trigonal Tl2Hg3S4 (P3m1) was studied in r2SCAN+rVV10, where its E_form equals -0.24 eV per atom.

trigonal Ti2MoSbTe6 (P-3m1) was studied in r2SCAN+D4, where its E_form equals -0.55 eV per atom.

Within HSE06, monoclinic Sm2MnTiO6 (P21/c) is found to have an E_form of -3.20 eV per atom.

rhombohedral Li6BeN3 (R-3m) was studied in r²SCAN, where its E_form equals -0.52 eV per atom.

Cr3F8 (P-1) was studied in r2SCAN+U, where its E_form equals -2.93 eV per atom.

Within r2SCAN+D4, orthorhombic SbF3 (Ama2) is found to have an E_form of -2.50 eV per atom. In the lab, SbF3 (Ama2) shows a formation enthalpy of -915.5 kJ/mol (orthorhombic, 298 K).

orthorhombic Na4TlBr5 (Immm) was studied in r2SCAN+rVV10, where its E_form equals -1.60 eV per atom.

Within r2SCAN+rVV10, Cs2BaCl4 (Pnma) is found to have an E_form of -2.55 eV per atom.